Simulation summary

[WC] PtAg2Cl6 [Fm-3m]: atomic volume = 22.0 Å3/atom